Computed values

AgTi₄SiN₂ (P-6m2, #187); PBEsol; density of electronic states g(E) within roughly 0.2 eV on either side of the Fermi level 0.438 states/eV per atom; Hill shear modulus 85.53 GPa; Young's modulus (Voigt–Reuss–Hill average) 220.6 GPa; elastic stiffness c11 294.6 GPa; elastic stiffness c12 103.1 GPa; elastic stiffness c13 117.5 GPa
cadmium tin iodide (CdSn₂I₆) (C2/m, #12), under uniaxial strain of +0.5% in the [100] direction; HSE06; calculated band gap 2.21 eV